Calculated properties

crystal & symmetry & method & calculated smallest valence-to-conduction band gap at the same k-point [eV] & experiment \\
\hline
rhombohedral CdS & R3m, No. 160 & evGW@r2SCAN & 2.473 & CdS (P63mc): band gap 2.42 eV (bulk) \\
GaSb-I & - & r2SCAN+rVV10 & 0.469 & band gap 0.72 eV (sphalerite, at Γ) \\
trigonal Be$_7$CdS$_5$Se$_3$ & P3m1, No. 156 & HSE06 & 2.950 & - \\
monoclinic Mg$_2$SSe$_4$TeZn$_4$ & Cm, No. 8 & r2SCANh & 1.938 & - \\